First-principles data

At the SCAN level, hexagonal TaVNb4N6 (P-62m, #189) (remark: doubtful: it includes the strain energy of another functional's geometry) shows a ΔE_mix vs. P-62m TaNb2N3 and P-62m VNb2N3 of -1.823 meV per atom.